DFT results

compound & symmetry & method & result \\
\hline
(201) HfCoGe surface & Pnma & r2SCAN & work function 4.04 eV \\
Sc5Pt2In4 & Pbam & r2SCAN & shear modulus 48 GPa; Young's modulus 123 GPa \\